With r2SCAN, we obtain for interstitial fluorine at the (211) twin boundary in C11b MoSi2 (solute at its minimum-energy site, area per solute 0.85 nm²) a nearest Si neighbour distance from the F solute of 1.69 angstrom, a nearest Mo neighbour distance from the F solute of 2.15 angstrom, a Bader charge of solute F of -0.94 e and a F solute Voronoi volume of 12.0 Å³.
Calculations on interstitial fluorine at the (211) twin boundary in C11b WSi2 (solute at its minimum-energy site, area per solute 0.85 nm²) with r2SCAN yield a nearest Si neighbour distance from the F solute of 1.69 angstrom, a nearest W neighbour distance from the F solute of 2.14 angstrom, a Bader charge of solute F of -0.94 e and a F solute Voronoi volume of 12.0 Å³.